The reaction O-[C3H9Si]* + MoO2Cl2 → O-MoO2Cl* + [C3H9Si]Cl at a full inhibitor layer of hexamethyldisilazane (bound by SiMe3(NHSiMe3) + H* → SiC3H9* + SiC3H11N; 2.8 per nm²), less one molecule per cell, on amorphous SiO2 with 4.1 OH per nm² (1.45 nm² cell) was studied in HSE06-D3(BJ)//r2SCAN+rVV10 (remark: not checked against measurements; one patch of a glass that a learned potential made; the slab has a lower form), where its transition-state energy relative to the separated reactants equals 0.97 eV, its activation barrier from the adsorbed state equals 1.64 eV, its reaction energy from the separated reactants to the adsorbed products equals -0.45 eV and its ΔE, separated reactants → separated products equals 0.24 eV.

The reaction MoOF4 → MoF4* + O* at a full inhibitor layer of butanethiol (bound by BuSH → C4H9* + S* + ½ H2; 2.7 per nm²) on clean W(110) (surface cell area 1.48 nm²) was studied in rev-vdW-DF2//r2SCAN+rVV10 (remark: not checked against measurements; an unconfirmed saddle; the inhibitors move aside, over an unknown barrier), where its transition-state energy relative to the separated reactants equals -1.77 eV, its activation barrier from the adsorbed state equals 0.60 eV and its TS energy on the inhibited surface relative to that on the uninhibited surface, each at its best site equals 1.81 eV.

Within rev-vdW-DF2//r2SCAN+rVV10, the reaction TiCl4 → TiCl3* + Cl* at a full inhibitor layer of acetic acid (bound by AcOH → C2H3O2* + ½ H2; 7.6 per nm²), less one molecule per cell, on clean Ru(0001) (surface cell area 1.57 nm²) (remark: not checked against measurements; from a constrained structure, not a true saddle; includes a rearrangement of the surface; the top may be a constrained point on the way into the layer) is found to have a transition-state energy relative to the separated reactants of 0.33 eV and a TS energy on the inhibited surface relative to that on the uninhibited surface, each at its best site of 3.10 eV.

The reaction [C4H7O2]* + Ru(EtCp)2 → EtCp* + [C4H7O2]Ru(EtCp) (Ru(EtCp)2 = bis(ethylcyclopentadienyl)ruthenium) at a full inhibitor layer of butanoic acid (bound by nPrCOOH + NH2* → C4H7O2* + NH3; 4.3 per nm²) on amorphous Si3N4, surface groups: 4.3 NH2/nm² + 4.3 NH/nm² (surface cell area 1.16 nm²) was studied in rev-vdW-DF2//r2SCAN+rVV10 (remark: not checked against measurements; from a constrained structure, not a true saddle; its edge-sharing tetrahedra may be unusually reactive; one patch of a glass that a learned potential made; the slab has a lower form), where its transition-state energy relative to the separated reactants equals 7.63 eV and its activation barrier from the adsorbed state equals 8.37 eV.

Within rev-vdW-DF2//r2SCAN+rVV10, the reaction O-H* + Mo(NtBu)2(NMe2)2 → O-Mo(NtBu)2(NMe2)* + HNMe2 (Mo(NtBu)2(NMe2)2 = bis(tert-butylimido)bis(dimethylamido)molybdenum) at a full inhibitor layer of acetylacetone (enol) (bound by Hacac + OH* → C5H7O2* + H2O; 3.6 per nm²) on amorphous Al2O3 with 7.2 OH per nm² (1.11 nm² cell) (remark: not checked against measurements; a surface atom is drawn up, over an unknown barrier; an unconfirmed saddle; one patch of a glass that a learned potential made; the slab has a lower form) is found to have a transition-state energy relative to the separated reactants of 0.92 eV and a TS energy on the inhibited surface relative to that on the uninhibited surface, each at its best site of 1.81 eV.